crystal & symmetry & functional & elastic Debye temperature [K] \\
\hline
RuCoAl$_2$ & No. 123 & DFT (PBEsol) & 579.0 \\